Computed values

Formula & Space group & Case & Theory & Remark & Result \\
\hline
Bi2Ge3O9 & P63/m & +1.5% biaxial strain in the (0001) plane, other dimensions held & PBEsol & - & energy relative to the unstrained cell 1.952 meV/atom; mean in-plane stress, positive in tension 1.730 GPa \\
Fe₃Ir & P6₃/mmc, No. 194 & biaxially strained by +1.5% in the (0001) plane & MACE-MPA-0 (machine-learned potential) & - & energy relative to the unstrained cell 3.163 meV/atom; mean in-plane stress, positive in tension 2.611 GPa \\
Y₂ScAlO₆ & R-3, No. 148 & uniaxial [0001] strain of -0.8% & SevenNet-l3i5 (machine-learned potential) & - & energy relative to the unstrained cell 0.500 meV/atom; uniaxial stress, positive in tension -1.723 GPa \\
Ag2PdO2 & Immm & +2% biaxial strain in the (010) plane, other dimensions held & LDA & - & energy relative to the unstrained cell 8.106 meV/atom; mean in-plane stress, positive in tension 4.745 GPa \\
Cd₃HgS₂Se₂ & R3m, No. 160 & biaxially strained by +0.8% in the (11-20) plane & r2SCAN & - & energy relative to the unstrained cell 0.749 meV/atom; mean in-plane stress, positive in tension 0.655 GPa \\
Nb₂Co₇ & C2/m, No. 12 & biaxially strained by +1.6% in the (100) plane & MACE-MPA-0 (machine-learned potential) & - & energy relative to the unstrained cell 4.447 meV/atom; mean in-plane stress, positive in tension 2.370 GPa \\
CuAgB₂Se₄ & I-4, No. 82 & biaxially strained by +1.5% in the (001) plane & PBEsol & - & energy relative to the unstrained cell 2.454 meV/atom; mean in-plane stress, positive in tension 1.551 GPa \\
Ga4AlBAs6 & P3m1 & -2% biaxial strain in the (11-20) plane & r2SCAN & - & energy relative to the unstrained cell 9.437 meV/atom; mean in-plane stress, positive in tension -3.646 GPa \\
ZnHg₄Se₂Te₃ & I-4m2, No. 119 & biaxially strained by -0.5% in the (001) plane & MACE-MPA-0 (machine-learned potential) & - & energy relative to the unstrained cell 0.205 meV/atom; mean in-plane stress, positive in tension -0.199 GPa \\
Cd₂SeTe & P3m1, No. 156 & [0001]–[11-20] shear strain: +1.5% & LDA & - & energy relative to the unstrained cell 0.266 meV/atom; shear stress 0.186 GPa \\
wolframite-type GaTaO₄ & P2/c, No. 13 & biaxially strained by +1% in the (001) plane & r2SCAN & - & energy relative to the unstrained cell 2.464 meV/atom; mean in-plane stress, positive in tension 3.656 GPa \\
FePd₇ & Fm-3m, No. 225 & biaxially strained by +1.5% in the (110) plane & PBEsol & - & energy relative to the unstrained cell 6.192 meV/atom; mean in-plane stress, positive in tension 4.662 GPa \\
LiS & P6₃/mmc, No. 194 & biaxially strained by +3% in the (0001) plane & PET-OMat-S (machine-learned potential) & - & energy relative to the unstrained cell 7.690 meV/atom; mean in-plane stress, positive in tension 2.411 GPa \\
K₂Sn₄SeS₇ & P1, No. 1 & biaxially strained by +3% in the (010) plane & r2SCAN & - & energy relative to the unstrained cell 5.851 meV/atom; mean in-plane stress, positive in tension 1.022 GPa \\
Ti₃InN & Pm-3m, No. 221 & biaxially strained by +2.4% in the (111) plane & r2SCAN & - & energy relative to the unstrained cell 7.342 meV/atom; mean in-plane stress, positive in tension 4.153 GPa \\
In₄PbGe₃Te₄ & Pm, No. 6 & biaxially strained by +2.25% in the (001) plane & r2SCAN+D3(BJ) & doubtful & energy relative to the unstrained cell 7.438 meV/atom \\